{"formula": "Fe₂Rh₃Ir₃", "sg": "Pmmm, No. 47", "xc": "DFT-r2SCAN", "remark": "metallic, and in good metals electrons carry most of the heat", "Pugh ratio (K/G)": 1.89, "compressional wave velocity [km s⁻¹]": 5.56, "transverse acoustic velocity [km s⁻¹]": 3.10, "average sound velocity [km s⁻¹]": 3.45, "θ_Debye [K]": 430, "minimum phonon thermal conductivity [W m-1 K-1]": 1.1}
{"formula": "C₄H₇NO₆P₂S₂", "sg": "P1̄, No. 2", "xc": "r2SCAN+rVV10", "Pugh ratio (K/G)": 1.83, "compressional wave velocity [km s⁻¹]": 4.72, "transverse acoustic velocity [km s⁻¹]": 2.65, "average sound velocity [km s⁻¹]": 2.95, "θ_Debye [K]": 401, "minimum phonon thermal conductivity [W m-1 K-1]": 1.2}
{"formula": "Mn5Ge", "sg": "Cmmm", "xc": "DFT-r2SCAN", "remark": "metallic, and in good metals electrons carry most of the heat", "Pugh ratio (K/G)": 1.44, "compressional wave velocity [km s⁻¹]": 4.50, "transverse acoustic velocity [km s⁻¹]": 2.70, "average sound velocity [km s⁻¹]": 2.99, "θ_Debye [K]": 370, "minimum phonon thermal conductivity [W m-1 K-1]": 0.95}
{"formula": "BaMgSbF", "sg": "P4/nmm, No. 129", "xc": "r2SCAN+rVV10", "Pugh ratio (K/G)": 1.65, "compressional wave velocity [km s⁻¹]": 4.04, "transverse acoustic velocity [km s⁻¹]": 2.34, "average sound velocity [km s⁻¹]": 2.60, "θ_Debye [K]": 262, "minimum phonon thermal conductivity [W m-1 K-1]": 0.56}